{"compound": "splitting of surface-bound SiH2I2 into adsorbed SiH2I and one iodine adatom on the silicon-terminated (10-12) face of NbSi2 precovered with 6.5 bromine atoms per square nanometer", "system": "1.53 nm² surface supercell", "method": "harmonic transition-state theory on rev-vdW-DF2", "remark": "this method missed its lab check on clean surfaces' barriers; the surface itself rearranges; the layer rearranges into a higher form than its reference, and a lower one may exist; the barrier may be too low, as DFT didn't follow the whole path", "log₁₀ of the forward rate constant k_f (s⁻¹) at 200 °C": -4.2, "log₁₀ of the forward rate constant k_f (s⁻¹) at 300 °C": -1.4, "log₁₀ of the forward rate constant k_f (s⁻¹) at 400 °C": 0.6, "300 °C reverse rate constant per site at unit coverages, log10(k/s⁻¹)": 2.0, "log10 of the reactive sticking coefficient at 300 °C, neglecting site blocking by the layer": -14.8}
{"compound": "Ni72Al18C10 as a non-crystalline solid", "system": "melt-quenched, aligned starting moments", "method": "PBEsol", "remark": "some light atoms bonded to each other; a learned potential made the glass", "mass density [g/cm³]": 7.53}
{"compound": "Ru(0001) with a (2×2) O adlayer at quarter-monolayer coverage in hcp hollows", "system": "band of the bend of CH bonded to two C and Ru (mixed with the C-C stretch of CH bonded to two C and Ru; the 5th highest in wavenumber of 7 such; 2 modes per cell) at the reacting site after the step RuCp2 → Ru(C5H5)* + C5H5*, 1.0 nm² supercell", "method": "rev-vdW-DF2", "remark": "such values missed their lab check in r2SCAN+rVV10; another conformer than in r2SCAN+rVV10; the product may have lower forms", "ω_harm (intensity-weighted mean) [cm-1]": 933}
{"compound": "a-ZrO2-coated a-Al2O3", "system": "Zr atom (bonded to 7 O at 2.21 to 2.67 Å and 1 Zr at 3.68 Å; 2.0 Å from the defect's centre; 2.4 Å into the amorphous ZrO2 from the interface) at an O vacancy (charge -2; 4.2 Å into the amorphous ZrO2 from the interface) in a stack", "method": "HSE06 ΔSCF", "remark": "atoms' shifts narrowly missed their lab check; one small model of the interface", "Zr 3d binding energy shift relative to the average inside the defect-free amorphous ZrO2 [eV]": -2.39}
{"compound": "Pd3Be", "space_group": "Cmcm", "method": "RPBE", "remark": "not checked against measurements", "ρλ along the a axis at constant λ [×10⁻¹⁶ Ω m²]": 9.91, "ρλ along the b axis at constant λ [×10⁻¹⁶ Ω m²]": 13.0, "ρ₀λ product along c (constant mean free path approximation) [×10⁻¹⁶ Ω m²]": 15.6, "product of bulk resistivity and electron mean free path, averaged over current directions, with constant mean free path [×10⁻¹⁶ Ω m²]": 12.4}
{"compound": "aminated (001) surface of monoclinic HfO2 with 3.8 bridging NH2 and 3.8 bridging OH groups per nm²", "system": "O atom (in ClMoO2; bonded to Mo) of the adsorbed product of the step N-H* + MoO2Cl2 → N-MoO2Cl* + HCl, surface coverage 0.95 nm⁻²", "method": "r2SCAN ΔSCF on r2SCAN+rVV10 geometries", "remark": "its lab check passed, but had no case like this; the surface is metastable, as it has a lower form; the product may have lower forms", "ΔE_B(O 1s) relative to the substrate line [eV]": 0.63, "ΔBE_final(O 1s) vs. substrate peak [eV]": -0.32}
{"compound": "gas-phase conversion of RuCl2(CO)3 to Ru(HCOO)Cl(CO)3 via protonolysis by HCOOH with release of HCl", "method": "PBE0-D3(BJ)//ωB97X-D3(BJ)", "remark": "the same calculation in ωB97M-V missed its lab check on transition metals' reaction enthalpies", "enthalpy of reaction at 298 K [kJ/mol]": -30.6}
{"compound": "amorphous multicomponent oxide with In, Ga and Zn cations in a mole ratio of 1:4:1", "system": "O atom (neighbours In at 2.08 Å (which has 5 O), In at 2.12 Å (5 O), In at 2.12 Å (6 O); 2.32 Å from the defect) at an O vacancy (charge +2; the missing O was bonded to 3 In and 1 Ga; nearest metals In at 2.4 Å, In at 2.5 Å, In at 2.5 Å, Ga at 2.5 Å and Ga at 3.2 Å), spectral broadening 1 eV, measured ZnO peak used as the energy calibration standard", "method": "LAK with a full core hole on r2SCAN geometries", "remark": "such values missed their lab check; a learned potential made the glass; includes a lasting rearrangement of the glass", "rising-edge energy at 0.25 Mb in the O K-edge absorption spectrum [eV]": 531.56, "center of gravity of the O K-edge absorption from 528 to 548 eV [eV]": 537.99, "O K-edge NEXAFS peak position (1st of 2) [eV]": 532.7, "position of the 2nd of 2 oxygen K-edge absorption peaks [eV]": 538.3}
{"compound": "the (32-52) twin boundary in WC-type TaN", "method": "LAK + Landauer transport", "remark": "the same calculation in r2SCAN missed its lab check on pure metals' clean boundaries; sensitive to the cell, as the crystal has few channels", "resistance-area product [fΩ m²]": 39.3, "average electron reflection coefficient [%]": 52.1, "Landauer conductance per unit area [×10¹⁵ S/m²]": 0.01326}
{"compound": "gaseous GeH2(CF3)", "system": "name: dihydrido(trifluoromethyl)germanium", "method": "binary-encounter-Bethe (BEB) theory on G0W0 levels//ωB97X-D3(BJ)", "remark": "not checked against measurements", "electron energy at the ionization cross section maximum [eV]": 90}
{"compound": "amorphous HfSiO4", "system": "reaction Si-O + H2S → Si-SH + H-O of one molecule with one Si-O bond, at one 1.62 Å bond picked as typical, with the attacked Si bonded to 4 O, and the leaving O to 2 Si at an angle of 138° to the bond", "method": "PBE0-D3(BJ) on r2SCAN+rVV10 geometries", "remark": "a learned potential made the glass", "computed HOMO–LUMO gap at Γ of the initial molecule-free cell [eV]": 6.57, "computed zone-center band gap of the supercell with the intact molecule next to the reaction site [eV]": 4.56, "computed E_g(Γ) at the transition state [eV]": 5.17, "computed Γ-point electronic gap of the cell in the reaction's final state [eV]": 5.62}
{"compound": "bare p(2×2)-reconstructed Si0.5Ge0.5(100) surface with buckled dimers", "system": "one impact of a neutral 15 eV Ar atom, target at 0 K, bombarded at normal incidence, line of incidence 0.80 Å from Ge in the surface plane and 1.81 Å from Ge 1.5 Å beneath it, depth zero at the highest host atom, negative on the vacuum side", "method": "r2SCAN molecular dynamics", "remark": "one trajectory, not a mean", "depth coordinate of the projectile at time 51.5 fs [Å]": -0.88, "depth coordinate of the projectile at time 64.9 fs [Å]": -0.74, "depth coordinate of the projectile at time 91.4 fs [Å]": -0.54, "depth coordinate of the projectile at time 123.9 fs [Å]": -0.73, "depth coordinate of the projectile at time 174.9 fs [Å]": -2.25, "depth coordinate of the projectile at time 204.9 fs [Å]": -3.32}
{"compound": "wurtzite AlN", "system": "complex of a S substitutional on N and a Hf substitutional on Al, charge 0, spin 1, about C3v symmetry, nucleus: Al with 3 N at 1.85 to 1.87 Å and 1 S at 2.19 Å, 3.76 Å from the atom with the most spin, mean of 3 alike", "method": "HSE06", "²⁷Al nuclear quadrupole coupling constant (NQCC) [MHz]": 9.16, "asymmetry of the EFG tensor": 0.27, "integrated spin magnetization in the atom's Voronoi volume [electrons]": 0.033, "PAW-sphere s spin population of the atom [electrons]": 0.005, "p contribution to the site's PAW-sphere spin magnetisation [electrons]": 0.010, "d-projected spin magnetization within the atom's PAW sphere [electrons]": 0.002}
{"compound": "wurtzite GaN", "system": "complex of a P substitutional on N and a Fe substitutional on Ga, charge -1, spin 2, about Cs symmetry, nucleus: Ga with 4 N at 1.95 Å, 4.74 Å from the atom with the most spin", "method": "DD-PBE0 on HSE06 geometries", "remark": "the isotropic part lacks core polarization", "isotropic hf interaction constant a of ⁶⁹Ga [MHz]": 12.4, "anisotropic part (A∥ − a_iso)/2 of the ⁶⁹Ga hyperfine interaction [MHz]": 0.84}
{"compound": "α-cristobalite SiO2(101) surface with 4.9 single silanol groups per nm²", "system": "Mo atom (in C10H26MoN3O; bonded to 3 N and O, and to O of the surface) of the adsorbed product of the step O-Mo(NtBu)2(NMe2)* + H2O → O-Mo(NtBu)(NHtBu)(NMe2)(OH)* (earlier: Mo(NtBu)2(NMe2)2 binds at O-H and loses NMe2 as HNMe2), surface coverage 0.61 nm⁻²", "method": "r2SCAN ΔSCF on r2SCAN+rVV10 geometries", "remark": "its lab check passed, but had no case like this; its calibration, in a metal, may not carry over; the product may have lower forms; functionals disagree widely; less sure for a transition metal in a compound", "Mo 3d5/2 binding energy (referenced to the vacuum level of the adsorbate-free surface, calibrated to one measured line) [eV]": 236.90}
{"compound": "GaAs (111)B (clean, 2x2 reconstruction)", "system": "reaction H2O(g) → OH* + H* (dissociative adsorption) at two atoms of one trimer (bare As and bare As), surface cell area 1.66 nm²", "method": "r2SCAN+rVV10", "remark": "this method missed its lab check on barriers", "activation energy with respect to the adsorbed reactant [eV]": 2.53, "saddle-point energy relative to the separated reactants [eV]": 2.27, "E_a,overall (largest energy increase from any state to a later one) [eV]": 2.53}